Simulation summary

ZnHg₂Te₃ [C2] by revPBE (remark: doubtful) → direction-averaged hole mass m_h (harmonic mean) 0.429 m0
SnAu₂InAg [P3m1], at 4 gigapascals by DFT (PBE) → cell volume per atom 21.4 Å³/atom
GeSi₃ [P3m1], (0001) plane strained biaxially by -3% by CHGNet 0.3.0 (machine-learned potential) → cell volume per atom 20.6 Å³/atom
AlBAs2 [Pmm2] by HSE06@PBE → calculated smallest direct gap 1.303 eV
GaLu3O6 [R3] by DFT (LDA) (remark: doubtful) → direction-averaged hole mass m_h (harmonic mean) 1.222 m0
Ag₄CaPSb [R3m] by DFT (PBEsol) → formation energy per atom -0.27 eV per atom
As₂OTe₂ [P4/nmm] by PBE+D3 (remark: doubtful) → density of electronic states g(E) within roughly 0.2 eV on either side of the Fermi level 0.146 states/eV per atom
In4PO4I [C2/m] by MACE-MPA-0 (machine-learned potential) → cell volume per atom 19.6 Å³/atom
Bi2ScAlO6 [R3] by SevenNet-l3i5 (machine-learned potential) → cell volume per atom 12.7 Å³/atom
InAlN2 [Pmc21], +2.4% biaxial strain in the (001) plane by PET-OMat-S (machine-learned potential) → cell volume per atom 13.5 Å³/atom
Ca₂HgCdS₄ [P3m1] by DFT (r2SCAN) → formation energy per atom -1.32 eV per atom
Ga₂PSb [R3m], using the In₂PSb cell parameters by DFT (PBEsol) → ⟨d_NN⟩ 2.588 Å, average distance from the Ga site to its 4 nearest neighbors 2.688 Å
CrScB₄ [Pmmm] by optB88-vdW (remark: doubtful: it includes the strain energy of another functional's geometry) → formation energy per atom -0.66 eV per atom
NiAs-type MnTe, -4.5% uniaxial deformation along [0001] by DFT (r2SCAN) → largest local spin magnetic moment μ_spin 4.221 Bohr magnetons [measured: unstrained MnTe (NiAs type, P63/mmc): ordered moment = 5 μB (for Mn)]
SnSi₃O₈ [P-4m2] by DFT (PBEsol) → formation energy per atom -2.40 eV per atom
MgCdZnO3 [Cm], +3% shear strain between [010] and [001] by PBE+D3 → elastic strain energy 1.827 meV/atom, tangential stress 1.447 GPa
PbK₂O₂ [Immm] by MACE-MPA-0 (machine-learned potential) → cell volume per atom 23.4 Å³/atom
Na₃Sb [Pmm2], +1.6% uniaxial deformation along [010] by DFT (PBEsol) → elastic strain energy 0.727 meV/atom, uniaxial normal stress (compression negative) 0.582 GPa
Zr3Si3N8 [R3] by MACE-MPA-0 (machine-learned potential) → C44 57.09 GPa, polycrystalline Poisson's ratio ν (Hill average) 0.282, longitudinal wave velocity of the polycrystalline aggregate 6.788 km s⁻¹, v_t (polycrystal) 3.742 km s⁻¹, Debye temperature from elastic constants 543.5 K
AlGaN₂ [P3m1], uniaxial [1-100] strain of +1.5%, laterally clamped by PW91 → calculated smallest direct gap 2.786 eV
GeSn₂N₄ [P2₁/m], applied [100]–[010] shear of +3.6% by MACE-MPA-0 (machine-learned potential) → minimum optical phonon frequency ω_min at the Γ point (imaginary modes negative) 68.44 cm⁻¹
K₃Sb [P6₃/mmc], at 4.5 gigapascals by DFT (r2SCAN) → relative change in volume ΔV/V_0 -19.43 %
Ga₃As₂Sb [I-4m2] by DFT (r2SCAN) → C33 104.2 GPa, C44 52.16 GPa, polycrystalline Poisson's ratio ν (Hill average) 0.233, Vickers hardness (empirical model) 6.348 GPa, longitudinal wave velocity of the polycrystalline aggregate 4.734 km s⁻¹, v_t (polycrystal) 2.794 km s⁻¹
Al2AsSb [P-4m2] by MACE-MPA-0 (machine-learned potential) → cell volume per atom 26.4 Å³/atom